With LDA, we obtain for tetragonal CaSn₂Cu₃O₆ [P4mm] a heat of formation of -1.3 eV atom⁻¹.
With PBEsol, we obtain for Pb2NiF6 [P-3m1] a volume per atom of 13 Å³ per atom.